Computed values

1. GaS (R-3m, no. 166), cobalt atom occupying a sulfur lattice site, 1 out of 14: r²SCAN+rVV10 cell spin magnetic moment 1 Bohr magnetons, largest atomic spin magnetic moment 1.576 Bohr magnetons
2. Al2PAs (P3m1), neutral As interstitial, 64-atom cell: TPSSh (remark: doubtful) cell spin magnetic moment 0.500 Bohr magnetons, largest atomic spin magnetic moment 0.083 Bohr magnetons
3. ZnO2 (Pa-3, no. 205), niobium atom occupying a zinc lattice site, 1 out of 8: DFT-LDA cell spin magnetic moment 2.995 Bohr magnetons, largest atomic spin magnetic moment 0.559 Bohr magnetons
4. K2H2AlOF5 (Cmcm), Zn substituting for Al, 1 in 4: r²SCAN+D3(BJ) (remark: doubtful: it relaxed to a cell whose proportions differ from the given one's by over 8%) cell spin magnetic moment 1 Bohr magnetons, largest atomic spin magnetic moment 0.270 Bohr magnetons